Calculated properties

monoclinic hafnium oxide (space group P21/c), interstitial Co, spin-polarized, total moment 0 μB at charge state -1 and 1 μB at charge state -2
functional: r²SCAN
remark: a lower electronic state was found; one charge is never the lowest (negative U); one vibration describes it poorly; one charge would lose its carrier to a band; from an extrapolated curve; such values missed their lab check
Huang Rhys factor (charge -2, from the geometry of charge -1): 59